Calculated properties

Al2PSb [Pmc21, orthorhombic] by MGGAC → computed smallest direct gap 1.674 eV
RbAgS [P-6m2, hexagonal] by B3PW91 → computed smallest direct gap 1.670 eV
4H-SnS2, at 3 GPa by r²SCAN0 → computed smallest direct gap 3.175 eV; vs observed: SnS2 (CdI2 type (C6), P-3m1) at ambient pressure: smallest direct gap 2.88 eV (direct transition, optical absorption)
KMgAuSe2 [P2/c, monoclinic] by HSE06 → computed smallest direct gap 3.233 eV